[DFT (PBEsol)] Cu (space group Fm-3m), randomly placed Ga atoms on Cu sites, 12.0 per 100 lattice sites: closest Ga···Ga contact = 2.61 Å, smallest separation between any gallium atom and its nearest copper neighbour = 2.44 Å, closest Cu···Cu contact = 2.47 Å